Calculated properties

Within optB88-vdW//rev-vdW-DF2, Ru(cyclo[C(CH2CH2)CHCHCHCHCH]) adsorbed on Ru(10-15) (remark: the same calculation in rev-vdW-DF2 missed its lab check) is found to have a ΔE_f (vs. Ru(s), CH4(g), H2(g)) of 5.30 eV. Within r²SCAN+rVV10//rev-vdW-DF2, Mo(CH3C(O)CC(CH3)O)(acac) adsorbed on Mo(110) (acac: acetylacetonate) (remark: the same calculation in rev-vdW-DF2 missed its lab check) is found to have a formation energy taking Mo(s), CH4(g), H2O(g) and H2(g) as the reference states of 6.41 eV.